Computed values

the Ag(100) [Fm-3m]/Cu2HgSiTe4(001) [I-42m] interface was studied in r²SCAN+rVV10 with HSE06 band edges (remark: this method failed a lab check: a barrier's change between two metals on one substrate), where its n-type barrier height equals 0.0272 eV and its p-type barrier height equals 0.666 eV.

Within r²SCAN+rVV10 with HSE06 band edges, Fm-3m Rh(100) on P2/c YTaO4(001) (remark: this method failed a lab check: a barrier's change between two metals on one substrate) is found to have an n-type barrier height of 1.68 eV and a p-type barrier height of 3.95 eV.

Within r²SCAN+rVV10 with HSE06 band edges, the SiO2(0001) (quartz type)–Pt(111) interface is found to have an n-type barrier height of 3.49 eV. As measured, Pt on SiO2 (amorphous) has a Schottky barrier for electrons of 4.3 eV (film, 300 K, photoelectric threshold, metal into oxide, internal photoemission).

P21/c Pt5Se4(001) on P31c Si3N4(10-10) was studied in r²SCAN+rVV10 with HSE06 band edges (remark: this method failed a lab check: a barrier's change between two metals on one substrate), where its n-type barrier height equals 4.89 eV and its p-type barrier height equals 1.26 eV.

the olivine-type BeAl2O4(101)–Ir(111) interface was studied in r²SCAN+rVV10 with HSE06 band edges, where its n-type barrier height equals 5.03 eV.

the amorphous Hf0.9Er0.1O1.95/GaN interface was studied in r²SCAN with hybrid band edges (remark: a learned potential made the glass; this method failed a lab check: barrier for electrons; 4f levels left out), where its conduction-band offset (insulator minus the semiconductor) equals 1.82 eV.

Within r²SCAN with HSE06 band edges, MoSi2 on BAs(001) (remark: this method failed a lab check: a barrier's change between two contacts on one III–V crystal; this method failed a lab check: a barrier's change between two nitrides or other such compounds on Si or Ge) is found to have an n-type barrier height of 1.58 eV and a p-type barrier height of 0.179 eV.

Within r²SCAN+rVV10 with HSE06 band edges, the CoSi(110) [P2_13]/Na2S(110) [Fm-3m] interface (remark: this method failed a lab check: a barrier's change between two metals on one substrate) is found to have an n-type barrier height of 0.692 eV and a p-type barrier height of 2.89 eV.

the Ni(110) [Fm-3m]/HfO2(001) [P4_2/nmc] interface, fit 2 was studied in r²SCAN+rVV10 with HSE06 band edges (remark: this method failed a lab check: a barrier's change between two metals on one substrate), where its n-type barrier height equals 1.40 eV and its p-type barrier height equals 4.90 eV. As measured, Ni on HfO2 has a Schottky barrier for electrons of 3.4 eV (ALD film on (100) Si, internal photoemission).

Within r²SCAN+rVV10 with HSE06 band edges, I4/mmm WSi2(001) on P4mm BaTiO3(100) (remark: this method failed a lab check: a barrier's change between two metals on one substrate) is found to have an n-type barrier height of -0.0241 eV and a p-type barrier height of 3.31 eV.

ML α-In2Se3 (tetrahedral In down) supported on Cr(100) was studied in r²SCAN+rVV10 with HSE06 band edges (remark: the sheet didn't stay whole; this method failed a lab check: a barrier's change between two contacts, against spectra), where its n-type barrier height equals 0.286 eV and its p-type barrier height equals 1.25 eV.

the Au(100) [Fm-3m]/V2Se9(110) [C2/c] interface was studied in r²SCAN+rVV10 with HSE06 band edges (remark: this method failed a lab check: a barrier's change between two metals on one substrate), where its n-type barrier height equals 0.809 eV and its p-type barrier height equals 0.724 eV.

the CuAu3(110) [Pm-3m]/InP(110) [F-43m] interface was studied in r²SCAN+rVV10 with HSE06 band edges (remark: this method failed a lab check: a barrier's change between two metals on one substrate), where its n-type barrier height equals 0.382 eV and its p-type barrier height equals 1.00 eV.

Within r²SCAN+rVV10 with HSE06 band edges, the ZrN(100) [Fm-3m]/MgPSe3(0001) [R-3] interface (remark: this method failed a lab check: a barrier's change between two metals on one substrate) is found to have an n-type barrier height of 0.783 eV and a p-type barrier height of 2.22 eV.

Within r²SCAN with HSE06 band edges, TaN on CdSe(10-10) (remark: this method failed a lab check: a barrier's change between two contacts on one III–V crystal; this method failed a lab check: a barrier's change between two nitrides or other such compounds on Si or Ge) is found to have an n-type barrier height of -0.155 eV and a p-type barrier height of 1.57 eV.

the TaSi2(10-10) [P6_422]/AlAs(110) [F-43m] interface was studied in r²SCAN+rVV10 with HSE06 band edges (remark: this method failed a lab check: a barrier's change between two metals on one substrate), where its n-type barrier height equals 0.947 eV and its p-type barrier height equals 1.03 eV.

Within r²SCAN+rVV10 with HSE06 band edges, Ag(001) on Y2O3(110) (bixbyite structure) is found to have an n-type barrier height of 2.69 eV.

the ScPd3(100) [Pm-3m]/PrScO3(101) [Pnma] interface, fit 3 was studied in r²SCAN+rVV10 with HSE06 band edges (remark: this method failed a lab check: a barrier's change between two metals on one substrate; 4f levels left out), where its n-type barrier height equals 1.62 eV and its p-type barrier height equals 4.45 eV.

Within r²SCAN+rVV10 with HSE06 band edges, the WB(112) [I4_1/amd]/Cu2ZnGeTe4(001) [I-4] interface (remark: this method failed a lab check: a barrier's change between two metals on one substrate) is found to have an n-type barrier height of 0.0949 eV and a p-type barrier height of 0.294 eV.

Ta on ZnSe(110) was studied in r²SCAN with HSE06 band edges (remark: this method failed a lab check: a barrier's change between two contacts on one III–V crystal; this method failed a lab check: a barrier's change between two nitrides or other such compounds on Si or Ge), where its n-type barrier height equals 0.673 eV and its p-type barrier height equals 1.62 eV.

Within r²SCAN with HSE06 band edges, Ni2Si on SiGe(110) is found to have an n-type barrier height of 0.455 eV and a p-type barrier height of 0.579 eV.

Ag on Ga2AsSb(110) was studied in r²SCAN with HSE06 band edges (remark: this method failed a lab check: a barrier's change between two contacts on one III–V crystal; this method failed a lab check: a barrier's change between two nitrides or other such compounds on Si or Ge), where its n-type barrier height equals 0.253 eV and its p-type barrier height equals 0.159 eV.

Cmcm Y3Ge4(001) on P-3m1 SrMg2As2(0001) was studied in r²SCAN+rVV10 with HSE06 band edges (remark: this method failed a lab check: a barrier's change between two metals on one substrate), where its n-type barrier height equals 0.795 eV and its p-type barrier height equals 1.06 eV.

the MoO2(010) [P2_1/c]/BaHfN2(001) [P4/nmm] interface was studied in r²SCAN+rVV10 with HSE06 band edges (remark: this method failed a lab check: a barrier's change between two metals on one substrate), where its n-type barrier height equals 1.80 eV and its p-type barrier height equals 0.338 eV.

Within r²SCAN+rVV10 with HSE06 band edges, Pm-3n Nb3Ge(110) on R-3c LaAlO3(11-20) (remark: this method failed a lab check: a barrier's change between two metals on one substrate) is found to have an n-type barrier height of 0.930 eV and a p-type barrier height of 4.31 eV.

Within r²SCAN+rVV10 with HSE06 band edges, the HfSi(110) [Pnma]/InGaP2(001) [P-4m2] [zincblende (100)] interface (remark: this method failed a lab check: a barrier's change between two metals on one substrate) is found to have an n-type barrier height of 0.811 eV and a p-type barrier height of 0.970 eV.

Within r²SCAN+rVV10 with HSE06 band edges, the PdGe(011) [Pnma]/Mg2SiO4(100) [Pnma] interface (remark: this method failed a lab check: a barrier's change between two metals on one substrate) is found to have an n-type barrier height of 3.29 eV and a p-type barrier height of 3.49 eV.

the SrSn(010) [Cmcm]/KN3(101) [I4/mcm] interface was studied in r²SCAN+rVV10 with HSE06 band edges (remark: this method failed a lab check: a barrier's change between two metals on one substrate), where its n-type barrier height equals 1.38 eV and its p-type barrier height equals 4.14 eV.

Within r²SCAN+rVV10 with HSE06 band edges, the SrO-terminated cubic perovskite-type SrTiO3(001)–Fe(110) interface is found to have an n-type barrier height of 0.288 eV.

Within r²SCAN+rVV10 with HSE06 band edges, the TiN(100) [Fm-3m]/BN(0001) [P6_3/mmc] interface (remark: this method failed a lab check: a barrier's change between two metals on one substrate) is found to have an n-type barrier height of 1.40 eV and a p-type barrier height of 4.12 eV.

Within r²SCAN+rVV10 with HSE06 band edges, the Au(111) [Fm-3m]/ZnTiO3(0001) [R-3] interface (remark: this method failed a lab check: a barrier's change between two metals on one substrate) is found to have an n-type barrier height of 2.44 eV and a p-type barrier height of 2.32 eV.

Within r²SCAN+rVV10 with HSE06 band edges, the WB(001) [I4_1/amd]/Ag3PS4(010) [Pmn2_1] interface (remark: this method failed a lab check: a barrier's change between two metals on one substrate) is found to have an n-type barrier height of 1.03 eV and a p-type barrier height of 1.26 eV.